Calculated properties

At the DFT-HSE06 level, TlTe2 (space group C2/m) shows a computed band gap of 0.00 eV.
At the DD-PBE0 level, FrRb2Ag3Sb2 (space group R-3m) shows a computed band gap of 1.65 eV.
At the DFT-HSE06 level, MoC (space group P63/mmc) shows a computed band gap of 0.00 eV. As measured, MoC (NaCl type, Fm-3m) has a band gap of 0 eV (a metal, no gap).
According to MS2, rock-salt calcium oxide (space group Fm-3m) has a computed band gap of 4.05 eV. Experiment gives it a band gap of 7.0 eV.
According to DFT-HSE06, tetragonal Ca2ScPd4Ge3 (space group P-4m2) has a computed band gap of 0.00 eV.
At the WC level, orthorhombic ordered Cd0.75Hg0.25S (space group Amm2) shows a computed band gap of 0.44 eV.
At the DD-r2SCANH level, monoclinic CCl3F3Ge (space group C2/m) (uniaxial strain ε = +2% along [100]) shows a computed band gap of 9.34 eV.
According to HISS, Ti4CoCu8Al3 (space group P4/mmm) has a computed band gap of 0.00 eV.
At the TM level, YZnAl (space group P63/mmc) (on the lattice of YZnSn) shows a computed band gap of 0.00 eV.
According to B3LYP, GeF4 (space group C2/c) has a computed band gap of 8.21 eV.
According to DFT-HSE06, Cu2In2Te3S (space group C2) (+1.6% uniaxial strain along [001]) has a computed band gap of 1.02 eV.
At the MGGAC level, rhombohedral Sc3SbSTe5 (space group R3m) shows a computed band gap of 0.43 eV.
At the PBE0 level, B20 iron monosilicide shows a computed band gap of 1.96 eV. Experiment gives it a band gap of 0.05 eV (B20 (ε)).
According to DFT-HSE06, orthorhombic MgCd3S3Se (space group Pmmm) (biaxially strained by +1.5% in the (100) plane, cell otherwise fixed) has a computed band gap of 0.77 eV.
At the DFT-HSE06 level, BeHg3S4 (space group P-43m) shows a computed band gap of 1.37 eV.
According to r2SCAN+D3(BJ), monoclinic Hf2Zr2S5Se3 (space group Pm) (sheared by +4.5% between the [100] and [010] axes) has a computed band gap of 0.70 eV.
According to DFT-HSE06, monoclinic ordered Cs0.5K0.5O (space group C2/c) has a computed band gap of 3.43 eV.
At the DFT-r2SCAN level, La4Al2O (space group I4/mmm) (on the lattice of La4In2O) shows a computed band gap of 0.00 eV.
At the PBEsol+DMFT level, FeNi5 (space group P4/mmm) shows a computed band gap of 0.00 eV.
At the HSEsol level, trigonal Be3Cd3SeTe5 (space group P3m1) (lattice fixed to that of Be3Zn3SeTe5) shows a computed band gap of 1.66 eV.
At the HSE12s level, tetragonal YNi4Si6 (space group I-42m) shows a computed band gap of 0.00 eV.
At the DFT-HSE06 level, orthorhombic CoNiRu6 (space group Cmmm) (lattice fixed to that of CoNiCu6) shows a computed band gap of 0.00 eV.
According to DFT-HSE06, tetragonal Mn5Fe2Pd7 (space group P4/mmm) (lattice fixed to that of Mn5Fe2Ni7) has a computed band gap of 0.00 eV.
At the rMS-RPBEl level, orthorhombic YAu4In (space group Cmmm) (lattice fixed to that of YZn4In) shows a computed band gap of 0.00 eV.